Computed values

1. monoclinic Sc6Se5S in C2/m: r2SCAN meta-GGA interband ε2 (0.5 eV) 15, interband ε2 (0.75 eV) 64, interband ε2 (1 eV) 54, interband ε2 (1.25 eV) 29, interband ε2 (1.5 eV) 16, interband ε2 (2 eV) 6.8
2. tetragonal Cs2UBr2Cl4 in I4/mmm: r²SCAN+U energy above hull 3 meV/atom, density 4.10 g/cm³
3. Ba2LaB18 in P4/mmm: r2SCAN meta-GGA mean Bader basin volume (Ba) 21.6 Å³, mean Bader basin volume (La) 20.1 Å³, mean Bader basin volume (B) 9.0 Å³
4. KGd(SO4)2 in P-1: r2SCAN meta-GGA effective density of valence states at 300 K 7.1e+20 per cm³, distance to the next valence band of its spin 0.02 eV, distance to the valence top of the other spin 0.00 eV
5. monoclinic HgNbI6 in C2/m: r²SCAN+rVV10 shifted to the HSE06 gap refractive index at long wavelengths 2.87, electronic permittivity 8.23, refractive index at 589 nm 2.65, birefringence at long wavelengths 0.601, birefringence at 589 nm 2.042, onset of direct absorption at 1 per μm 1.53 eV
6. orthorhombic La2Co2In in Immm: r2SCAN meta-GGA mean Bader basin volume (La) 24.1 Å³, mean Bader basin volume (Co) 19.9 Å³, mean Bader basin volume (In) 27.7 Å³
7. C28H26N2O4Ti in C2: r²SCAN+rVV10 mean Bader charge (N) -1.55 e, mean Bader charge (H) 0.07 e, mean Bader charge (Ti) 1.95 e, mean Bader charge (C) 0.15 e, mean Bader charge (O) -1.20 e
8. tetragonal Y3Te2Se in I4/mmm: r²SCAN+rVV10 field gradient Vzz (Te) 6.90 ×10²¹ V/m², field gradient's asymmetry (Te) 0.00, field gradient Vzz (Se) -8.09 ×10²¹ V/m², field gradient's asymmetry (Se) 0.00
9. Ca3Cu4Zn2 in C2/m: r2SCAN meta-GGA width of hyperbolic range 0.00 eV, mean interband ε2 from 800 to 2500 nm 31
10. monoclinic barium thiosilicate in P21/m: r²SCAN+rVV10 hole mass (along b) 0.33 m_e, hole mass (along c) 4.9 m_e, hole mass (normal to the bc plane) 45 m_e
11. tetragonal SrPd2Si2 in I4/mmm: r2SCAN meta-GGA volume 19 Å³/atom
12. Bi2AmO4I in P4/mmm: r²SCAN shifted to the HSE06 gap calculated onset above band gap 1.49 eV, onset of direct absorption at 10 per μm 3.94 eV, direct absorption at 589 nm 0.27 per μm, efficiency of an ideal solar cell 0.5 μm thick by direct absorption 8.7 %
13. MgRu2As2 in I4/mmm: r2SCAN meta-GGA absorption of a small sphere in water (400 to 700 nm) 13 μm²/μm³, absorption of a small sphere in water (700 to 1350 nm) 7.2 μm²/μm³
14. Ba3Se2Br2 in C2/m: r²SCAN+rVV10 electron density of states mass 0.99 m_e, effective density of conduction states at 300 K 2.5e+19 per cm³, distance to the next conduction band 1.13 eV, hole mass 2.4 m_e, hole density of states mass 3.6 m_e, effective density of valence states at 300 K 1.7e+20 per cm³
15. trigonal KRhTeO6 in P312: r²SCAN shifted to the HSE06 gap calculated onset above band gap 0.08 eV, onset of direct absorption at 10 per μm 1.83 eV, direct absorption at 589 nm 2.7 per μm, efficiency of an ideal solar cell 0.5 μm thick by direct absorption 25.7 %
16. monoclinic CmBrCl2 in Pm: r²SCAN+rVV10 shifted to the HSE06 gap refractive index at long wavelengths 1.98, electronic permittivity 3.93, refractive index at 589 nm 2.02, birefringence at long wavelengths 0.050, birefringence at 589 nm 0.054, Abbe number 36
17. tetragonal SrHgZn2F8 in I-4: HSE06 hybrid DFT calculated least direct gap 5.40 eV, calculated band gap with spin-orbit coupling 4.99 eV, calculated least direct gap with spin-orbit coupling 5.22 eV
18. monoclinic Ti2TaW2Mo4 in C2/m: r2SCAN meta-GGA permittivity at 633 nm (ε1) -0.46, permittivity at 633 nm (ε2) 27
19. rhombohedral Ca2MgZn9 in R-3m: r2SCAN meta-GGA bulk modulus 64 GPa
20. monoclinic UO2Br2·3H2O in P21/c: r²SCAN+rVV10 electrons per atom (filled shells, U 6d) 1.7, band centre from the valence band top (filled shells, U 6d) -3.48 eV, electrons per atom (filled shells, U 5f) 2.7, band centre from the valence band top (filled shells, U 5f) -2.15 eV, electrons per atom (filled shells, O 2p) 4.7, band centre from the valence band top (filled shells, O 2p) -3.90 eV
21. trigonal FrCm(SO4)2 in P-3: r2SCAN meta-GGA sizes of spin moments (with spin-orbit coupling, Cm) 6.25 μB
22. hexagonal platinum in P63/mmc: r2SCAN meta-GGA absorption of a small sphere in water (400 to 700 nm) 12 μm²/μm³, absorption of a small sphere in water (700 to 1350 nm) 1.8 μm²/μm³
23. tetragonal Hf4RuZn3 in P4/mmm: r2SCAN meta-GGA absorption of a small sphere in water (400 to 700 nm) 13 μm²/μm³, absorption of a small sphere in water (700 to 1350 nm) 3.4 μm²/μm³
24. Fe2GaSi in P4/mmm: r2SCAN meta-GGA log moment slope with log volume 2.57, hydrostatic bulk modulus 234 GPa
25. orthorhombic Nb5Ru6Ge in Immm: r2SCAN meta-GGA energy of formation -0.3 eV/atom
26. tetragonal TlBa2Nb3O10 in P4/mmm: r2SCAN meta-GGA volume 15 Å³/atom
27. MgNiAs2O7 in P21/c: r²SCAN+U volume 12 Å³/atom
28. monoclinic Pb2HgO2BrCl in Cm: r2SCAN meta-GGA electron mass within layers 0.59 m_e, electron density of states mass 0.98 m_e, effective density of conduction states at 300 K 2.4e+19 per cm³, distance to the next conduction band 1.03 eV, hole mass 1.1 m_e, hole mass within layers 1.1 m_e
29. YPdGa2Al in I-4m2: r2SCAN meta-GGA absorption of a small sphere in water (400 to 700 nm) 17 μm²/μm³, absorption of a small sphere in water (700 to 1350 nm) 6.3 μm²/μm³
30. tetragonal BaSr2F6 in I4/mmm: r²SCAN shifted to the HSE06 gap refractive index at long wavelengths 1.48, electronic permittivity 2.18, refractive index at 589 nm 1.48, birefringence at long wavelengths 0.002, birefringence at 589 nm 0.002, Abbe number 100
31. cubic LaY6Te8 in Fm-3m: r²SCAN+rVV10 interband ε2 (0.5 eV) 16, interband ε2 (0.75 eV) 4.4, interband ε2 (1 eV) 2.0, interband ε2 (1.25 eV) 1.4, interband ε2 (1.5 eV) 1.6, interband ε2 (2 eV) 1.9
32. Y2ScNi2 in C2/m: r2SCAN meta-GGA elastic constant (C11) 97.5 GPa, elastic constant (C12) 61.3 GPa, elastic constant (C13) 42.3 GPa, elastic constant (C22) 103 GPa, elastic constant (C23) 62.8 GPa, elastic constant (C33) 109 GPa